First-principles data

[HSE12] AgCu2Sn4 (space group C2/m), on the lattice of NiCu2Sn4: density of electronic states g(E) within roughly 0.2 eV on either side of the Fermi level = 0.278 states/eV per atom